HSE12 run on YPd7Si2 (#139), (100) surface, 8.0 Å thick layer finished: density of states within about 0.2 eV of the Fermi level = 0.312 states/eV per atom
DFT (PBEsol) run on Ca4Al3GaO10 (Cm) (remark: doubtful) finished: hole mass (harmonic mean over directions) = 1.286 m_e